First-principles data

We ran DFT-r2SCAN on Cs2HgI4 (space group P21/m) and found that its energy of formation is -1.22 eV/atom.
When CsV3O6(SeO3)(TeO3) (space group P63, #173) is calculated with DFT-PBEsol, the energy of formation is -1.91 eV/atom.
When CH2N2 (space group Fdd2, #43) is calculated with DFT-r2SCAN, the energy of formation is 0.02 eV/atom.
When strontium triarsenide (space group C2/m, #12) is calculated with r2SCAN+rVV10, the energy of formation is -0.75 eV/atom.
When LiAg2Sb (space group Cmcm, #63) is calculated with DFT-r2SCAN, the energy of formation is -0.20 eV/atom.
As measured, As2Se3 (phase not stated) has a formation enthalpy of -0.2135 eV/atom (single crystal, 298.15 K, uncertainty 21 kJ/mol, direct synthesis calorimetry). We ran vdW-DF3-opt2 on arsenic(III) selenide (space group R-3m, #166) and found that its energy of formation is -0.12 eV/atom.
When monoclinic CsSnCl3 (space group P21/c) is calculated with r2SCAN+rVV10, the energy of formation is -1.72 eV/atom.
In the lab, GaAs (F-43m) shows a formation enthalpy of -17 kcal/mol (298 K). When gallium(III) arsenide is calculated with DFT-HSE06, the energy of formation is -0.45 eV/atom.